First-principles data

When Fe2 Ga4 Sc1 (I4/mmm) (at 6 GPa) is calculated with DFT (r2SCAN), the net moment is 0.63 μB per atom.